Computed values

* intermetallic Ti2PdCu2Zn2 (R-3m, no. 166), (10-11) slab, 3.6-Å-thick slab: PBEsol+SOC total magnetic moment per atom 0.2 μB per atom
* cesium indium chromium chloride (Cs2InCrCl6) (Fm-3m, no. 225): DFT (PBEsol) (remark: not the ground state) total magnetic moment per atom 0.3 μB per atom
* strontium manganese tin oxide (Sr2Mn2SnO8) (C2/m, no. 12), (110) slab, 5.2-Å-thick slab: r2SCAN+rVV10 total magnetic moment per atom 0.5 μB per atom
* intermetallic IrCo2Ni, thin (11-20)-oriented layer, thickness t ≈ 8 Å: r2SCAN meta-GGA total magnetic moment per atom 1.3 μB per atom
* intermetallic HfFeIrGa (F-43m, no. 216), (110) slab, 4.3-Å-thick slab: HSE06 hybrid DFT total magnetic moment per atom 0.5 μB per atom
* rubidium ruthenium iodide (Rb2RuI6) (Fm-3m, no. 225), (111) slab, 19.1-Å-thick slab: r2SCAN meta-GGA total magnetic moment per atom 0.2 μB per atom
* intermetallic FeCoMn4 (P21/m, no. 11): DFT-LDA (remark: doubtful) total magnetic moment per atom 0.1 μB per atom
* beta-BiFeO3 (Pnma), (100) surface, 5.5 Å film: DFT (PBEsol) (remark: not the ground state) total magnetic moment per atom 0.7 μB per atom
* MnFeAs (F-43m), (110) surface, 3.8 Å film: r2SCAN meta-GGA total magnetic moment per atom 2.6 μB per atom
* FeCo2Ni (P4mm): PBEsol+SOC total magnetic moment per atom 1.6 μB per atom
* calcium cobalt phosphide (CaCo2P2) (P4/nmm, no. 129), (100) slab, 3.8-Å-thick slab: BEEF-vdW total magnetic moment per atom 0.2 μB per atom
* CsAgRuBrCl5 (P1): HSE06 hybrid DFT total magnetic moment per atom 0.2 μB per atom
* Ti4NbGa3 (I4/mcm): r2SCAN+D3(BJ)-ATM total magnetic moment per atom 0.3 μB per atom
* intermetallic V2MnPd8 (C2/m, no. 12): r2SCAN+rVV10 total magnetic moment per atom 0.7 μB per atom
* intermetallic Co3Ag3Cu (R3m, no. 160), (11-20) slab, 5.3-Å-thick slab: r2SCAN meta-GGA total magnetic moment per atom 0.8 μB per atom
* intermetallic Ir2RhCo3 (P3m1, no. 156): r2SCAN meta-GGA total magnetic moment per atom 1.1 μB per atom
* intermetallic CoNi2 (Immm, no. 71): DFT (PBEsol) total magnetic moment per atom 1.0 μB per atom
* barium manganese iron phosphide (BaMnFeP2) (I-4m2, no. 119), (100) slab, 7.6-Å-thick slab: DFT-LDA total magnetic moment per atom 0.8 μB per atom
* nickel antimonide (Ni8Sb) (I4/mmm, no. 139), (100) slab, 11.3-Å-thick slab: DFT (PBEsol) total magnetic moment per atom 0.3 μB per atom
* neptunium arsenide (NpAs2) (P4/nmm, no. 129), (100) slab, 5.9-Å-thick slab: r2SCAN meta-GGA total magnetic moment per atom 1.0 μB per atom
* lanthanum uranium arsenide (La3UAs4) (Pm-3m, no. 221): r2SCAN meta-GGA total magnetic moment per atom 0.4 μB per atom
* uranium cobalt phosphide (UCoP2) (P4/nmm, no. 129), (100) slab, 7.3-Å-thick slab: PBEsol+SOC (remark: doubtful) total magnetic moment per atom 0.1 μB per atom
* vanadium gallium sulfide (V4GaS8) (F-43m, no. 216), (001) slab, 4.8-Å-thick slab: DFT (PBEsol) total magnetic moment per atom 0.2 μB per atom
* strontium silver vanadium telluride (SrAgVTe3) (P21/m, no. 11), (100) slab, 7.6-Å-thick slab: HISS total magnetic moment per atom 0.3 μB per atom
* Fe2Zr3Si4 (C2/m), (010) surface, 7.8 Å film: DFT (PBEsol) total magnetic moment per atom 0.2 μB per atom
* intermetallic CaFeSn3 (I4mm, no. 107): DFT-LDA total magnetic moment per atom 0.3 μB per atom
* magnesium manganese fluoride (MgMnF4) (C2/c, no. 15), (010) slab, 10.8-Å-thick slab: DFT (PBEsol) total magnetic moment per atom 0.8 μB per atom
* ordered ScMnSi0.75Ge0.25 (Pm, no. 6): r2SCAN meta-GGA total magnetic moment per atom 1.1 μB per atom
* CoSi (Pnma): PBEsol+SOC total magnetic moment per atom 0.1 μB per atom
* intermetallic Hf5Co4Zn (P4/mmm, no. 123): HSE06 hybrid DFT total magnetic moment per atom 0.4 μB per atom
* VTlF2 (R-3m), (11-20) surface, 8.2 Å film: HSE06 hybrid DFT total magnetic moment per atom 0.8 μB per atom
* alpha-MnO2: r2SCAN meta-GGA (remark: not the ground state) total magnetic moment per atom 1.0 μB per atom